DFT results

[RPBE ΔSCF on r²SCAN+rVV10 geometries] Ir(111) surface with a 1/4 ML (2×2) oxygen overlayer in fcc hollow sites, surface Ir atom (bonded to H and 9 Ir, and to Si of the adsorbate; 1.1 Å below the adsorbate-free surface's top heavy atom; one of 4 alike) beside reacted Si2H6 (split into HOSi (with O from the slab, on Ir), 4 × H (on Ir) and SiH (on Ir and O)), coverage 0.98 per nm² (remark: its lab check passed, but had no case like this; other products may be lower): Ir 4f7/2 XPS peak position on a Fermi-referenced binding-energy scale calibrated with one measured line = 60.71 eV, Ir 4f7/2 core-level shift with respect to the substrate line = -0.10 eV